We ran DFT-r2SCAN on Y8C3OS4 in R-3m, #166 and found that its bulk modulus B0 is 113 GPa.

When Cu2CdSiSeS3 in Cm, #8 is calculated with DFT-r2SCAN, the bulk modulus B0 is 78 GPa.

We ran r²SCAN+U on MgMn(CO3)2 in R-3 and found that its bulk modulus B0 is 115 GPa.

When Ta2Cr3Cu in P63/mmc, #194 is calculated with DFT-r2SCAN, the bulk modulus B0 is 193 GPa.

We ran r²SCAN+rVV10 on TiS2 in R-3m, #166 and found that its bulk modulus B0 is 40 GPa. Experiment gives TiS2 (P-3m1) a bulk modulus of 45.9 GPa.

When La3Al3Si in Imm2, #44 is calculated with DFT-r2SCAN, the bulk modulus B0 is 56 GPa.

We ran DFT-r2SCAN on V6GaAs in Pm-3 and found that its bulk modulus B0 is 193 GPa.

We ran DFT-r2SCAN on RbPdF3 in Pm-3m and found that its bulk modulus B0 is 75 GPa.

We ran DFT-r2SCAN on LaYAu in P4/nmm, #129 and found that its bulk modulus B0 is 57 GPa.

We ran DFT-r2SCAN on Hf4Fe4Si7 in I4/mmm, #139 and found that its bulk modulus B0 is 170 GPa.

When NdGaGe2O7 in P21/c, #14 is calculated with DFT-r2SCAN, the bulk modulus B0 is 146 GPa.

When AgPbSeF in P4/nmm, #129 is calculated with DFT-r2SCAN, the bulk modulus B0 is 63 GPa.

We ran r²SCAN+U on AgMnO2 in C2/m, #12 and found that its bulk modulus B0 is 122 GPa.

When YCuSnS3 in Ama2, #40 is calculated with DFT-r2SCAN, the bulk modulus B0 is 43 GPa.

When YNi4Ag in F-43m, #216 is calculated with DFT-r2SCAN, the bulk modulus B0 is 150 GPa.

We ran DFT-r2SCAN on Ni2ZnB in C2/m and found that its bulk modulus B0 is 193 GPa.